Computed values

* calcium hydride (space group Fm-3m, No. 225): HSE06+D3 theoretical bandgap 0.98 eV
* Pb2Te3 (space group C2/c): HSE06 theoretical bandgap 0.81 eV
* RbPbAt3 (space group R3c, No. 161): HSE06 theoretical bandgap 2.05 eV
* La2IrB2 (space group Immm): PBEsol theoretical bandgap 0.00 eV